First-principles data

When the (101̄0) surface plane of MgZnCoF₆ (P3̄1c) (terminated by ZnF₂ (out of ZnCoF₄), with CoF₂ (out of ZnCoF₄) and Mg₂F₄ beneath) is calculated with r²SCAN+U, the perpendicular relaxation of the outermost zinc atoms away from the slab's central plane is -0.19 angstrom and the perpendicular relaxation of the outermost fluorine atoms away from the slab's central plane is 0.03 angstrom. When the (101) surface plane of PrAsSe (P4/nmm) (Se-terminated, with As beneath) is calculated with r²SCAN, the perpendicular relaxation of the outermost selenium atoms away from the slab's central plane is 0.14 angstrom. When the (101̄4) surface plane of Hf₂GaC (R3̄m) (Hf-terminated, with GaC beneath) is calculated with r²SCAN, the perpendicular relaxation of the outermost hafnium atoms away from the slab's central plane is -0.07 angstrom. We ran r²SCAN+U on the (111) surface plane of cubic K₂MnF₆ (K-terminated, with 3 F beneath) and found that its perpendicular relaxation of the outermost potassium atoms away from the slab's central plane is -0.14 angstrom.